DFT results

| Compound | Symmetry | Case | Functional | Remark | Surface energy [J/m2] | observed |
|---|---|---|---|---|---|---|
| KF | Fm-3m | (110) surface, 9.4 Å film | PET-OMat-S (machine-learned potential) | - | 0.40 | - |
| (001)-oriented Mo2WSi6 surface | C222 | 6.6 Å thick | MS2 | doubtful: it includes the strain energy of another functional's geometry | 2.27 | - |
| (110)-oriented NiVSi surface | F-43m | 3.9 Å thick | DFT (PBE) | - | 1.95 | - |
| (10-10)-oriented SrNaAs surface | P-62m | 6.7 Å thick | DFT (PBEsol) | - | 0.74 | - |
| SnSiO4 | C2 | (100) surface, 5.0 Å film | DFT (PBE) | - | 1.21 | - |
| (111)-oriented antifluorite dilithium selenide surface | Fm-3m | 13.7 Å thick | DFT (LDA) | - | 0.40 | - |
| CoAlO3 | R-3 | (11-20) surface, 9.6 Å film | DFT (PBEsol) | - | 2.18 | - |
| Pt2Si | I4/mmm | (100) surface, 5.9 Å film | DFT (PBE) | doubtful: it includes the strain energy of another functional's geometry | 1.57 | - |
| (110)-oriented ordered CdS0.5Se0.5 surface | P4/mmm | 8.3 Å thick | PET-OMAD-S (machine-learned potential) | - | 0.32 | - |
| (010)-oriented NiPdGeSi surface | Pmn2_1 | 5.7 Å thick | DFT (PBE) | - | 1.22 | - |
| (010)-oriented KSb2 surface | C2/m | 6.3 Å thick | PET-OMat-S (machine-learned potential) | - | 0.23 | - |
| magnesium silicon nitride (MgSiN2) | R3m | (11-20) facet, 9.2 Å thick | DFT (r2SCAN) | doubtful: it includes the strain energy of another functional's geometry | 1.07 | - |
| YbH2 | Pnma | (110) surface, 5.9 Å film | MACE-MPA-0+D3(BJ) (machine-learned potential) | - | 1.27 | - |
| (0001)-oriented Zr3N2 surface | R-3c | 10.5 Å thick | DFT (LDA) | doubtful: it includes the strain energy of another functional's geometry | 2.77 | - |
| (001)-oriented SnGe2O6 surface | C2/c | 5.3 Å thick | LAK | doubtful: it includes the strain energy of another functional's geometry | 1.43 | - |
| (001)-oriented NaCl-type ytterbium(II) sulfide surface | - | 17.0 Å thick | SCAN | doubtful: it includes the strain energy of another functional's geometry | 0.64 | - |
| (010)-oriented orthorhombic calcium difluoride surface | - | 8.9 Å thick | PET-MAD-S 1.6 (machine-learned potential) | - | 0.77 | CaF2 (phase not stated): surface energy = 0.45 J/m² (78 K) |
| (11-20)-oriented beta-copper monochloride surface | - | 9.3 Å thick | PET-OMat-S (machine-learned potential) | - | 0.00 | - |
| Cu | Fm-3m | (111) surface, 16.8 Å film | DFT (PBE) | - | 1.26 | Cu (Fm-3m): mean surface energy = 1.78 J/m² |
| PbSnSTe | R3m | (11-20) surface, 4.4 Å film | DFT (LDA) | - | 0.31 | - |
| (001)-oriented Ti2FeS2Se2 surface | C2/m | 15.7 Å thick | MACE-MPA-0 (machine-learned potential) | - | 1.00 | - |
| (100)-oriented V3B4 surface | Immm | 5.9 Å thick | DFT (r2SCAN) | doubtful: it includes the strain energy of another functional's geometry | 3.91 | - |
| (010)-oriented TiZrHf2O8 surface | Cmm2 | 3.4 Å thick | SevenNet-0 (machine-learned potential) | - | 1.66 | - |
| PdAuSn8 | C222 | (100) surface, 9.9 Å film | DFT (r2SCAN) | - | 0.59 | - |
| (10-10)-oriented Ti3CN2 surface | P-3m1 | 7.8 Å thick | SevenNet-l3i5 (machine-learned potential) | - | 2.80 | - |
| (11-20)-oriented Al3P2As surface | P3m1 | 7.8 Å thick | DFT (LDA) | doubtful: it includes the strain energy of another functional's geometry | 0.99 | - |
| (110)-oriented SnSi2 surface | I4/mmm | 11.8 Å thick | vdW-DF-cx | - | 0.79 | - |
| (11-20)-oriented AlB2-type yttrium diboride surface | - | 11.5 Å thick | PET-OMat-S (machine-learned potential) | - | 1.88 | - |
| (11-20)-oriented ordered Ga0.2Al0.8As surface | R3m | 6.1 Å thick | SevenNet-l3i5 (machine-learned potential) | - | 0.67 | - |
| (11-20)-oriented AlScLa2O6 surface | R-3 | 11.2 Å thick | DFT (PBE) | - | 0.99 | - |
| (11-20)-oriented wurtzite gallium monoarsenide surface | P6_3mc | 4.0 Å thick | PET-OMAD-S (machine-learned potential) | - | 0.53 | GaAs (F-43m): surface energy = 0.73 J/m² (single crystal, (110) face, indentation bend fracture) |
| niobium diarsenide (NbAs2) | C2/m | (110) facet, 6.2 Å thick | DFT (PBEsol) | - | 1.52 | - |